Ta36Ti54N10 (amorphous) (liquid-quenched) was studied in PBEsol (remark: a learned potential made the glass), where its minimum N–N nearest-neighbour separation equals 2.68 Å, its shortest d(N–Ta) equals 2.02 Å, its shortest d(N–Ti) equals 1.96 Å, its minimum Ta–Ta nearest-neighbour separation equals 2.53 Å, its shortest d(Ta–Ti) equals 2.48 Å and its minimum Ti–Ti nearest-neighbour separation equals 2.41 Å.